{"formula": "TiSnBa2O6", "sg": "#123", "xc": "MACE-MPA-0 (machine-learned potential)", "volume [Å³/atom]": 14}
{"formula": "(110)-oriented zinc-blende cadmium selenide surface", "case": "8.6 Å film", "xc": "PBE", "IP [eV]": 5.6, "experiment": "CdSe (wurtzite, P63mc): ionisation energy = 6.62 eV ((110) face, photothreshold)"}
{"formula": "FeB-type hafnium monosilicide", "case": "neutral boron interstitial (B_{i}), 32-atom cell", "xc": "r²SCAN", "D(E) averaged from about 0.4 eV below to about 0.4 eV above EF [states/eV per atom]": 0.291}
{"formula": "PtAg3", "sg": "#221", "xc": "PBE", "bulk modulus [GPa]": 122}
{"formula": "Al5Co4Nb2Ti", "sg": "#6", "xc": "r²SCAN", "volume [Å³/atom]": 14}
{"formula": "(010)-oriented FeB-type titanium monosilicide surface", "sg": "#62", "case": "9.1 Å film", "xc": "PBE", "D(E) averaged from about 0.2 eV below to about 0.2 eV above EF [states/eV per atom]": 0.585}
{"formula": "rock-salt CaO", "sg": "Fm-3m", "case": "(110) surface, 10.2 Å film", "xc": "PBE", "IP [eV]": 3.7}
{"formula": "Sn3Se2S4", "case": "gallium replacing tin (GaSn) (site 1 of 2) in a sheet, 1 in 12", "xc": "r²SCAN", "workfunction [eV]": 6.8}
{"formula": "In4Se3S", "sg": "#221", "xc": "PET-MAD-S 1.6 (machine-learned potential)", "volume [Å³/atom]": 25}
{"formula": "(110)-oriented chalcopyrite silver aluminum telluride surface", "case": "8.8 Å film", "xc": "LDA", "electron affinity χ [eV]": 4.2}
{"formula": "SnGe2SeTe2", "sg": "#156", "case": "neutral antisite tellurium on the germanium sublattice (TeGe) (next to 6 Te), 24-atom cell, from the pure elements", "xc": "SevenNet-0 (machine-learned potential)", "remark": "doubtful: it includes the strain energy of another functional's geometry", "defect formation enthalpy ΔHf [eV]": 0.8}
{"formula": "In2O3", "sg": "R3m", "case": "neutral O vacancy (site 2 of 3), 35-atom cell", "xc": "r²SCAN", "mean outward relaxation of the nearest neighbours around the defect [Å]": -0.075, "maximum host-atom displacement [Å]": 0.838}
{"formula": "HfWC", "sg": "P3m1", "xc": "PW91", "D(E) averaged from about 0.2 eV below to about 0.2 eV above EF [states/eV per atom]": 0.347, "average electron speed at the Fermi level [10⁵ m/s]": 2.234}
{"formula": "(11-20)-oriented Al4GaSb5 surface", "sg": "#160", "case": "8.7 Å film", "xc": "TPSS", "IP [eV]": 4.8}
{"formula": "MoMgPb2O6", "sg": "#87", "xc": "HSE06", "theoretical energy gap [eV]": 2.3}
{"formula": "MoSeTe", "sg": "#8", "xc": "r²SCAN", "remark": "doubtful: it includes the strain energy of another functional's geometry", "ΔEf [eV atom⁻¹]": -0.5}
{"formula": "Ga7Te10", "sg": "#155", "case": "neutral gallium vacancy (VGa) (site 3 of 3), 34-atom cell", "xc": "r²SCAN", "mean outward relaxation of the nearest neighbours around the defect [Å]": -0.117, "maximum host-atom displacement [Å]": 1.260}
{"formula": "Sn2Ag3Li3", "sg": "#47", "xc": "PBE", "D(E) averaged from about 0.4 eV below to about 0.4 eV above EF [states/eV per atom]": 0.310}
{"formula": "zinc-blende aluminum phosphide", "xc": "PBEsol+D3(BJ)", "volume [Å³/atom]": 20}
{"formula": "Hf2LaKO6", "sg": "#121", "xc": "SevenNet-l3i5 (machine-learned potential)", "volume [Å³/atom]": 14}
{"formula": "(11-20)-oriented CuPt-ordered AlGaAs2 surface", "case": "12.2 Å film", "xc": "PBE+D3(BJ)", "electron affinity χ [eV]": 4.0}
{"formula": "(110)-oriented beta-cristobalite silica surface", "sg": "#122", "case": "8.8 Å film", "xc": "HSEsol", "theoretical energy gap [eV]": 5.4, "experiment": "bulk SiO2 (amorphous, fused silica): band gap = 8.9 eV"}
{"formula": "Fe4LaP12", "sg": "#204", "case": "nickel replacing iron (NiFe), 25% Ni", "xc": "PBEsol", "a-axis length [Å]": 7.756, "⟨d⟩ from the doped site to its 6 NNs [Å]": 2.284, "volume change per atom [%]": 0.499}
{"formula": "Ni2PdPtSi2Ge2", "sg": "#6", "xc": "SCAN", "remark": "doubtful: it includes the strain energy of another functional's geometry", "ΔEf [eV atom⁻¹]": -0.5}
{"formula": "GeTiO3", "sg": "R-3", "xc": "vdW-DF-cx", "theoretical energy gap [eV]": 1.2}
{"formula": "Ge3Si3N8", "sg": "#174", "xc": "r2SCAN0", "theoretical width of the largest electronic gap close to EF [eV]": 5.883, "theoretical energy separation between the highest filled and lowest empty states [eV]": 5.883}
{"formula": "HfZrN2", "sg": "P-6m2", "case": "(11-20) surface, 9.5 Å film", "xc": "WC", "theoretical energy gap [eV]": 0.0}
{"formula": "TaN", "sg": "P-62m", "case": "(10-10) surface, 16.6 Å film", "xc": "PBE", "D(E) averaged from about 0.2 eV below to about 0.2 eV above EF [states/eV per atom]": 0.250}
{"formula": "YB4", "sg": "P4/mbm", "case": "(100) surface, 14.0 Å film", "xc": "PBE+D2", "D(E) averaged from about 0.2 eV below to about 0.2 eV above EF [states/eV per atom]": 0.211}
{"formula": "(111)-oriented copper surface", "sg": "#225", "case": "22.7 Å film", "xc": "PBE+D3", "workfunction [eV]": 4.8, "experiment": "work function = 4.94 eV (fcc, single crystal, (111) face, photoemission)"}
{"formula": "(001)-oriented Pt2Mo-type Ni2V surface", "sg": "#71", "case": "11.3 Å film", "xc": "PBE", "D(E) averaged from about 0.2 eV below to about 0.2 eV above EF [states/eV per atom]": 1.203}
{"formula": "(11-20)-oriented IrRuSi4 surface", "sg": "#166", "case": "7.7 Å film", "xc": "LDA", "workfunction [eV]": 4.9}